| formula | case | method | remark | equilibrium charge state for E_F = E_VBM of a-ZrO2 [e] | defect charge state with the Fermi level at the conduction band edge of amorphous ZrO2 [e] |
|---|---|---|---|---|---|
| V_O + F near the interface of a-ZrO2 on a-Al2O3 | 0.1 Å into the amorphous Al2O3 from interface 1 | HSE06 hybrid DFT | one site in one model; shallow levels aren't counted; the defect moves or rebonds away from this site; includes a wider rearrangement of the stack | 3 | -1 |